Calculated properties

orthorhombic sodium thallium iodide (Na4TlI5) in No. 71 was studied in r2SCAN meta-GGA, where its calculated E_gap equals 3.47 eV.

Within mBEEF, cubic intermetallic V6CoPd in No. 200 is found to have a calculated E_gap of 0.00 eV.

Within r2SCAN meta-GGA, the (10-11) surface of rhombohedral intermetallic Rh2NiAl4 in No. 166 (14.1-Å-thick slab) is found to have a DOS near E_F (about ±0.2 eV) of 0.328 states/eV per atom.

Within HSE06 hybrid DFT, monoclinic Cu2CdSiSSe3 in No. 8 is found to have a calculated width of the largest electronic gap close to E_F of 1.692 eV and a calculated ε(lowest unoccupied) − ε(highest occupied) of 1.692 eV.

Within MACE-MPA-0 (machine-learned potential), Al substituting for Si in Fe2GeSi in P4/mmm (1 in 8) is found to have a substitution energy E_sub of -0.04 eV.

Ga substituting for Mg (10-fold site) in Mg4AuSn in R-3m (1 in 16) was studied in r²SCAN+rVV10 (remark: doubtful), where its substitution energy E_sub equals 0.14 eV.

The (1 0 0) surface of tetragonal magnesium zinc oxide (MgZnO2) in No. 115 (11.3-Å-thick slab) was studied in r²SCAN+D3(BJ)-ATM, where its surface energy equals 1.47 J/m².

Within HSE06 hybrid DFT, a substitutional arsenic impurity at the tellurium site (As_Te) in monoclinic Y4GeBi2Te in No. 10 (1-in-4 replacement) is found to have a substitution energy E_sub of 0.10 eV.

The (110) surface of Y4AlSe2 in Cmcm (7.6 Å film) was studied in GGA-PBEsol, where its electron work function equals 3.23 eV.

The (11-20) surface of Ba2PtNi in R3m (4.3 Å film) was studied in optPBE-vdW (remark: doubtful: it includes the strain energy of another functional's geometry), where its surface energy equals 0.67 J/m².

Within PET-OMat-S (machine-learned potential), Rh substituting for Si in MgCu2SiSe4 in Pmn21 (1 in 4) is found to have a substitution energy E_sub of 1.67 eV.

Within vdW-DF2, tetragonal molybdenum gallium oxide (MoGaO4) in No. 109 (remark: doubtful) is found to have a calculated width of the largest electronic gap close to E_F of 0.520 eV.

A substitutional tin impurity at the selenium site (Sn_Se) in tetragonal GeSe2 in No. 122 (1-in-32 replacement) was studied in HSE06 hybrid DFT, where its calculated width of the largest electronic gap close to E_F equals 1.878 eV and its calculated ε(lowest unoccupied) − ε(highest occupied) equals 1.878 eV. When undoped GeSe2 (amorphous) is measured, the optical gap is 2.24 eV (298 K, approximate).

Within PBE0, orthorhombic cesium cadmium iron fluoride (Cs4CdFeF8) in No. 65 is found to have a calculated E_gap of 3.88 eV.

A substitutional germanium impurity at the niobium site (Ge_Nb) in monoclinic strontium indium niobium oxide (Sr2InNbO6) in No. 14 (1-in-4 replacement) was studied in SOGGA, where its cell spin magnetic moment equals 1.001 μB and its largest local spin magnetic moment μ_spin equals 0.139 μB.

Within DFT-LDA, monoclinic niobium molybdenum selenide (NbMoSe4) in No. 12 is found to have a DOS near E_F (about ±0.4 eV) of 0.571 states/eV per atom.

The (11-20) surface of hexagonal sodium gallium silicide (NaGaSi) in No. 194 (8.2-Å-thick slab) was studied in vdW-DF3-opt2, where its ionization energy equals 4.20 eV.

Within HSE06 hybrid DFT, neutral antisite phosphorus on the nitrogen sublattice (P_N) (site 1 of 2) in triclinic Ga7N2P2As3 in No. 1 (28-atom supercell, referenced to the pure elements) (remark: doubtful: it includes the strain energy of another functional's geometry) is found to have a formation energy of -0.95 eV.

monoclinic Ca2C2At in No. 15 was studied in r2SCAN meta-GGA, where its shortest interatomic distance d_min equals 1.286 Å.

Within PET-MAD-S 1.6+D3(BJ) (machine-learned potential), monoclinic In6GaP3Sb4 in No. 8 is found to have an average volume per atom of 29.2 Å^3/atom.

The (11-20) surface of rhombohedral potassium samarium sulfide (KSmS2) in No. 166 (4.1-Å-thick slab) was studied in HSE06 hybrid DFT (remark: doubtful), where its EA equals 2.96 eV.

Within GGA-PBEsol, the (1 0 1) surface of tetragonal hafnium titanium silicide (HfTi2Si2) in No. 127 (7.5-Å-thick slab) is found to have a surface energy of 2.56 J/m².

Within r²SCAN+SOC, a substitutional molybdenum impurity at the titanium site (Mo_Ti) (site 2 of 4) in tetragonal intermetallic Ti4Cu3Al in No. 99 (1-in-16 replacement) (remark: doubtful: it includes the strain energy of another functional's geometry) is found to have a substitution energy E_sub of 0.96 eV.

Within SCAN, Ba2SrRuSb2O6 in P-3m1 (remark: doubtful: it includes the strain energy of another functional's geometry) is found to have a ΔE_f of -1.92 eV atom⁻¹.